Simulation summary

reaction Ru(cymene)* → Ru(cyclo[C(C(CH3)2)CHCHC(CH3)CHCH])* + H* on Ru(10-11), cymene: p-cymene / optB88-vdW//rev-vdW-DF2 (remark: this method puts whole depositions too far uphill) / reaction energy E_rxn, non-interacting separate adsorbates -0.47 eV
H-covered Si(100)-p(2×1) with all dimers doubly occupied (one H per dimer Si), surface Si atom (bonded to 3 Si, and to Hf of the adsorbate; 0.2 Å above the adsorbate-free surface's top heavy atom) beside the adsorbed product of the step Si-H* + Hf(MeCp)2Me(OMe) → Si-Hf(MeCp)2(OMe)* + CH4, coverage 0.85 per nm² / r2SCAN ΔSCF on r2SCAN+rVV10 geometries (remark: its lab check passed, but had no case like this; the product may have lower forms) / BE(Si 2p3/2) relative to E_vac of the surface prior to adsorption (single-line experimental calibration) 103.54 eV / Si 2p3/2 BE shift from the substrate signal -0.31 eV / initial-state part of BE(Si 2p3/2) − BE(substrate Si 2p3/2) -0.30 eV / final-state component of the Si 2p3/2 CLS (referenced to the substrate line) -0.01 eV
low-density amorphous InGaZnO₄ (5.24 g/cm³), In atom (bonded to 5 O; 2.44 Å from the defect) at an O vacancy holding two H (charge +2; as one H on metal and a hydroxyl; the missing O was bonded to 2 In and 1 Ga; nearest metals Ga at 1.8 Å, In at 2.3 Å, In at 2.4 Å, Ga at 3.2 Å and In at 3.4 Å) / r2SCAN (remark: not checked against measurements; a learned potential made the glass; without the cell's charged background, about 0.2 eV higher per unit of positive charge; with the core hole its sign may differ) / In 1s BE shift (initial state only) vs. mean In BE of the defect-free film 0.58 eV / initial-state indium 1s core-electron binding energy minus that of the same atom without the defect 0.68 eV
gaseous BHI, name: hydridoiodoboron / binary-encounter-Bethe (BEB) theory on Hartree-Fock orbitals with an ωB97M-V threshold (remark: not checked against measurements) / electron-impact total ionization cross section (TICS) at 10 eV 0.262 Å² / electron-impact total ionization cross section (TICS) at 12 eV 0.890 Å² / electron-impact total ionization cross section (TICS) at 15 eV 2.28 Å² / electron-impact total ionization cross section (TICS) at 20 eV 4.23 Å² / electron-impact total ionization cross section (TICS) at 30 eV 6.46 Å² / electron-impact total ionization cross section (TICS) at 50 eV 7.71 Å²
polar orthorhombic (Pca21) Hf0.5Zr0.5O2 with Sr on 3.12% of the cation sites and compensating vacancies on 1.56% of the O sites, (111) film at 0% biaxial strain, one quasi-random Zr16Hf15SrO63 cell / r2SCAN (remark: not checked against measurements) / lattice constant a 5.275 Å / cell parameter b 5.060 Å / c-axis lattice constant 5.102 Å
gas-phase dissociative ionization e⁻ + MgCl(NHMe) → Mg(NHMe)⁺ + Cl + 2 e⁻ / CCSD(T)//ωB97X-D3(BJ) (remark: not checked against measurements) / reaction threshold energy from thermochemistry at 0 K 11.85 eV
bare monoclinic HfO2(001), ordered monolayer of the carboxylic acid C13H26O2 (R-COOH → RCOO* + H*, R = dodecyl, H* on a surface anion), 2.53 molecules per nm², 2 per cell / optB88-vdW on rev-vdW-DF2 geometries (remark: this kind of calculation missed its lab check; such changes were mostly too negative; includes a rearrangement of the surface) / ΔWF upon coating (vacuum-level offset, band bending not included) -1.75 eV
reaction of [Al(H₂O)₆]³⁺ with C₂H₄NO₂⁻ in water to give [Al(C₂H₅NO₂)(OH)(H₂O)₄]²⁺ and H₂O, ligand, in any protonation state: glycinate / r2SCAN-D4/SMD//B3LYP-D4 with no outer waters (remark: the same calculation in ωB97M-V/SMD missed its lab check; the method's mean absolute error on like measurements is 8.8 log units) / log10 K_assoc at T = 25 °C 20.2
gas-phase reaction Co(acac)2 + H2 → CoH(acac) + Hacac, acac: acetylacetonato / PBE0-D3(BJ) (remark: not checked against measurements) / reaction enthalpy change, ΔH_rxn (298 K) 171.3 kJ mol⁻¹ / molar reaction entropy Δ_rS_m at 298 K and 1 bar 90 J/(mol K)
Cu2O(100) with 5.6 bridging OH per nm² (a model of copper's native oxide), WCl5 adsorbed, 1.43 nm² cell / optB88-vdW//r2SCAN+rVV10 (remark: not checked against measurements; a lower, reacted state exists; an electron probably moves on adsorption; includes a rearrangement of the surface) / molecular adsorption energy (negative if bound) -1.76 eV
orthorhombic (oIII, Pca2_1) Hf₀.₅Zr₀.₅O₂ with 6.25% of its oxygen sites left vacant without charge compensation, stress-free, one quasi-random Hf16Zr16O60 cell, single domain, axis 1 the long one and 3 along the polarization as counted from fluorite / PBEsol (remark: not checked against measurements) / piezoelectric constant e33 -2.11 C/m2 / piezoelectric constant e31 -1.20 C/m2 / piezoelectric constant e32 -1.46 C/m2 / piezoelectric constant e15 -0.19 C/m2 / piezoelectric constant e24 0.71 C/m2
SiH₃(a) → SiH₂(a) + H(a) on the Si-terminated (112) face of the tetragonal polymorph of MoSi₂ / optB88-vdW//rev-vdW-DF2 (remark: not checked against measurements) / reaction energy E_rxn, non-interacting separate adsorbates -0.28 eV